MACE-MPA-0 (machine-learned potential) predicts that rhombohedral Pd3PtSe8 (R-3) has a mixing energy relative to PdSe2 and PtSe2 in the Pa-3 structure of -2.916 meV/atom.
r²SCAN predicts that H substituting for N (next to 1 Hf and 5 Zr) in HfZr2N3 (I4/mmm) (1 in 15) has a cell length a of 3.220 Å, a unit-cell edge length c of 13.74 Å, an average of the 6 shortest interatomic distances from the doping site of 2.275 Å and a relative change in mean atomic volume of -0.138 %.